Calculated properties

According to ωB97M-V//r²SCAN+rVV10 with a CCSD(T) cluster correction, the reaction C2H2(g) → C2H2* (addition to dangling bonds; one C atom bonds to the bare site) at a bare Si atom on otherwise H-covered 4H-SiC(11-20) (H adsorbed on a neighbouring C atom, 1.07 nm² slab cell) (remark: r2SCAN+rVV10 missed its lab check on barriers; the saddle covers only part of the step; the saddle may be that of another motion) has an activation barrier (from the start of the path) of 0.15 eV and a transition-state energy (relative to the separated reactants) of -0.06 eV. According to rev-vdW-DF2//r²SCAN+rVV10, the etch step (*O)Si(OH)3 + H2O(g) → *OH + Si(OH)4(g) (H2O breaking the last Si-O back bond; once the site has reacted with 2 H2O) on single-silanol-terminated (101) surface of α-cristobalite SiO₂ with a hydroxyl density of 4.9 nm⁻² (supercell cross-section 1.63 nm²) (remark: r2SCAN+rVV10 missed its lab check on barriers; a higher saddle may lie on the way) has an activation barrier (from the adsorbed state) of 1.59 eV, a transition-state energy (relative to the separated reactants) of 0.82 eV and a reverse barrier (from the adsorbed products) of 1.17 eV. According to ωB97M-V//r²SCAN+rVV10, the reaction OH* + AcOH → OAc* + H2O (AcOH = acetic acid) on amorphous WO3 with 4.1 OH per nm² (a model of tungsten's native oxide) (1.46 nm² cell) (remark: r2SCAN+rVV10 missed its lab check on barriers; from a constrained structure, not a true saddle; one patch of a glass that a learned potential made) has an activation barrier (from the adsorbed state) of 1.26 eV and a transition-state energy (relative to the separated reactants) of 0.18 eV. At the optB88-vdW//r²SCAN+rVV10 level, the reaction Ru(C6H6)(chd) → Ru(chd)* + C6H6* (Ru(C6H6)(chd) = (benzene)(1,3-cyclohexadiene)ruthenium) at a full inhibitor layer of acetylacetone (enol) (bound by Hacac → C5H7O2* + ½ H2; 3.4 per nm²), less one molecule per cell, on bare TiN(100) (1.78 nm² cell) (remark: not checked against measurements; from a constrained structure, not a true saddle; its electronic state is in doubt) shows an activation barrier (from the adsorbed state) of 1.51 eV. At the ωB97M-V//r²SCAN+rVV10 level, the ligand transfer O* + COCl2 → O-COCl* + Cl*, which hands Cl to a top Mo atom (originally bonded to 6 O) on α-MoO₃ (010), clean surface (1.29 nm^2 surface supercell) (remark: not checked against measurements; the slab may be too thin) shows an activation barrier (from the adsorbed state) of 2.09 eV, a transition-state energy (relative to the separated reactants) of 1.72 eV, a reverse barrier of 1.23 eV and an overall barrier (largest rise from any state to a later one) of 2.09 eV. According to rev-vdW-DF2//r²SCAN+rVV10, the reaction Ru(dmbd)(CO)3 → RuC9H10O3(NH2)* (in which the surface's Si-N bond parts, with what it took from the surface in brackets; Ru(dmbd)(CO)3 = tricarbonyl(2,3-dimethylbutadiene)ruthenium) on amorphous Si₃N₄, surface groups: 4.3 NH₂/nm² + 4.3 NH/nm² (simulation cell cross-section 1.16 nm²) (remark: r2SCAN+rVV10 missed its lab check on barriers; its edge-sharing tetrahedra may be unusually reactive; one patch of a glass that a learned potential made; the slab has a lower form) has an activation barrier (from the adsorbed state) of 1.67 eV and a transition-state energy (relative to the separated reactants) of 1.00 eV. According to rev-vdW-DF2//r²SCAN+rVV10, the reaction O-H* + Ru(dmbd)(CO)3 → O-Ru(CO)3(dmbd·H)* (Ru(dmbd)(CO)3 = tricarbonyl(2,3-dimethylbutadiene)ruthenium) on wurtzite CoO(0001) with 5.7 bridging OH per nm² (a model of cobalt's native oxide) (1.40 nm² cell) (remark: r2SCAN+rVV10 missed its lab check on barriers; a lower path may exist; this method nearly closes the oxide's gap) has an activation barrier (from the adsorbed state) of 1.60 eV and a transition-state energy (relative to the separated reactants) of 1.10 eV. At the HSE06-D3(BJ)//r²SCAN+rVV10 level, the reaction Si2H6(g) + H* → SiH3* + SiH4(g) (exchange with a surface group; the two bonds swap partners) at a surface Ge atom next to Ge on (2×1) phase of H-covered Si(001) (periodic surface cell, 2.36 nm²) (remark: not checked against measurements) shows an activation barrier (from the adsorbed state) of 2.24 eV, a transition-state energy (relative to the separated reactants) of 1.72 eV, a reverse barrier (from the adsorbed products) of 2.53 eV and an overall barrier (largest rise from any state to a later one, desorption included) of 2.24 eV. At the rev-vdW-DF2//r²SCAN+rVV10 level, the etch step SF6(g) → 3 F (each on 1 W) + SF3 (near the surface, with no covalent bond to it), where the SF3 is held as a cation (SF6 breaking its S-F bond) on bare WC(0001), ending in W (0.88 nm^2 surface supercell) (remark: not checked against measurements) shows an activation barrier (from the adsorbed state) of -0.01 eV, a transition-state energy (relative to the separated reactants) of -0.21 eV, a reverse barrier of 3.96 eV and an overall barrier (largest rise from any state to a later one) of 0.00 eV. At the r²SCAN+rVV10 level, the reaction Si-O + HF → Si-F + H-O of one molecule with one Si-O bond in Hf₂Si₂O₅N₂ in the amorphous state (at one 1.6 Å bond picked for a low transition state, with the attacked Si bonded to 3 O and 1 N, and the leaving O to 1 Si and 1 Hf at an angle of 137° to the bond) (remark: barely checked against measurements; a learned potential made the glass; other bonds change too; probably about 0.2 eV too low, to judge by coupled cluster on molecules; the search is unsure in glasses with a metal; the highest of 2 saddles; includes the molecule's move from another atom, where it may react more easily; the attacked bond doesn't fully break) shows an activation barrier (from the molecule's lowest state beside the bond) of 0.06 eV. According to r²SCAN+rVV10, the reaction Si3H8(g) → Si3H7* + H* (dissociative adsorption) at the two atoms of one dimer (bare Si and bare Si) on clean Si(001)-(2×1) surface (periodic surface cell, 2.36 nm²) (remark: this method missed its lab check on barriers; a lower path may exist) has an activation barrier (from the adsorbed state) of 0.17 eV, a transition-state energy (relative to the separated reactants) of -0.60 eV, a reverse barrier of 2.08 eV and an overall barrier (largest rise from any state to a later one) of 0.17 eV. At the ωB97M-V//r²SCAN+rVV10 level, the reaction Ge-H* + HfCl4 → Ge-HfCl3* + HCl (ligand exchange on a hydrogen-ended surface) on Ge(111) terminated by one H atom per outermost Ge atom (periodic surface cell, 1.25 nm²) (remark: not checked against measurements) shows an activation barrier (from the adsorbed state) of 1.96 eV, a transition-state energy (relative to the separated reactants) of 1.47 eV, a reverse barrier (from the adsorbed products) of 0.41 eV and an overall barrier (largest rise from any state to a later one, desorption included) of 1.96 eV. According to RPBE//r²SCAN+rVV10, the reaction Et* → CH2=CH2* + H* (ligand's decomposition on a metal; following C2H6 → Et* + H) on pristine Mo(110) surface (periodic surface cell, 1.12 nm²) has an activation barrier of 0.33 eV and a reverse barrier of 0.32 eV. According to HSE06-D3(BJ)//r²SCAN+rVV10, the reaction H2O(g) → OH* + H* (dissociative adsorption; OH goes to the In atom and H to the P atom) at the two atoms of one dimer (bare In and bare P) on mixed-dimer (2×4) reconstruction of clean InP(001) (periodic surface cell, 2.77 nm²) (remark: r2SCAN+rVV10 missed its lab check on barriers) has an activation barrier (from the adsorbed state) of 0.97 eV, a transition-state energy (relative to the separated reactants) of 0.41 eV and a reverse barrier of 0.79 eV. At the optB88-vdW//r²SCAN+rVV10 level, the reaction SiMe2(nOct)(NMe2) → SiC11H26N* + CH3* (SiMe2(nOct)(NMe2) = (dimethylamino)dimethyl(octyl)silane) on bare W(110) (1.48 nm² cell) (remark: r2SCAN+rVV10 missed its lab check on barriers; crowded by its periodic images) shows an activation barrier (from the adsorbed state) of 0.82 eV and a transition-state energy (relative to the separated reactants) of -1.24 eV. According to HSE06-D3(BJ)//r²SCAN+rVV10, the reaction RuCpEt(CO)2 → Ru(C5H5)Et(CO)* + CO (RuCpEt(CO)2 = dicarbonyl(cyclopentadienyl)(ethyl)ruthenium) on amorphous TiO2 with 4.1 OH per nm² (1.46 nm² cell) (remark: r2SCAN+rVV10 missed its lab check on barriers; one patch of a glass that a learned potential made) has an activation barrier (from the adsorbed state) of 2.23 eV and a transition-state energy (relative to the separated reactants) of 1.06 eV.